DFT results

## a-InGaZnO<sub>4</sub> (cooling rate 3 K/ps), Zn atom (bonded to 4 O; 3.53 Å from the defect) at interstitial H (charge -1; as a hydroxyl; nearest metals Ga at 2.4 Å, In at 2.5 Å, In at 2.8 Å, In at 3.2 Å and Zn at 3.3 Å)
r²SCAN results
remark: such values missed their lab check; a learned potential made the glass; it may ionize in a larger cell; metals trap two of the electrons, and in HSE06 such forms are almost never as stable as charge +1; includes a lasting rearrangement of the glass
quadrupole coupling C_Q of ⁶⁷Zn: -18.6 MHz
field-gradient asymmetry η: 0.45